Simulation summary

* AuAg3In8 (space group #221), (111) surface plane, 11.4-Å-thick slab: DFT-PBEsol (remark: doubtful) D(E) averaged from about 0.2 eV below to about 0.2 eV above E_F 0.297 states/eV per atom
* TaW6 (space group #148): r2SCAN+D3(BJ) D(E) averaged from about 0.2 eV below to about 0.2 eV above E_F 0.349 states/eV per atom
* KLaFe2O6 (space group #123), neutral La-on-K antisite defect (La_{K}), cell size N_atoms = 40: DFT-HSE06 (remark: doubtful) total spin moment m_s of the cell 34 μ_B
* Sc5Ru4Au (space group #123), (110) surface plane, 6.8-Å-thick slab: DFT-r2SCAN surface energy γ 1.99 J/m2
* BeZn4Se3Te2 (space group #44), (100) surface plane, 4.0-Å-thick slab: DFT-HSE06 surface energy γ 0.24 J/m2
* ordered ZnS0.25Se0.75 (space group #156), (11-20) surface plane, 7.9-Å-thick slab: PBEsol+D3(BJ) theoretical bandgap 2.48 eV
* Cu3Al (space group #194): DFT-HSE06 D(E) averaged from about 0.4 eV below to about 0.4 eV above E_F 0.243 states/eV per atom
* Al4N3P (space group #6): DFT-r2SCAN conduction-band effective mass 0.27 m_e
* MnFe6Ge6 (space group #191), (10-11) surface plane, 11.3-Å-thick slab: DFT-r2SCAN theoretical bandgap 0.00 eV
* Ir2RhAl8 (space group Immm), (001) surface, 5.7 Å film: SOGGA D(E) averaged from about 0.2 eV below to about 0.2 eV above E_F 0.359 states/eV per atom
* Mg3Ag4Al (space group #166), neutral Mg-on-Al antisite defect (Mg_{Al}), 32-atom supercell, referenced to the pure elements: DFT-PBEsol E_form -0.13 eV
* Ta4FeRh, (101) film, about 8 Å thick, with Ru for the outermost Fe: DFT-r2SCAN work function Φ 4.52 eV
* Ti4P3 (space group #220), neutral P vacancy (V_{P}), 28-atom supercell, P-rich conditions: DFT-r2SCAN E_form 2.96 eV
* TiCuAl (space group P-6m2), neutral Cu-on-Al antisite, 36-atom cell, from the pure elements: r2SCAN+rVV10 E_form 1.11 eV
* Nb4Rh5As5 (space group #82), As-site S (S_{As}) (8-fold site), sublattice concentration 1/15: DFT-HSE06 theoretical widest DOS gap near the Fermi level E_F 1.440 eV, theoretical energy gap between occupied and unoccupied states 0.000 eV
* ScOBr, neutral Sc-on-Br antisite defect (Sc_{Br}) in a sheet, cell size N_atoms = 24: TASK (remark: doubtful) CBM depth below vacuum 1.89 eV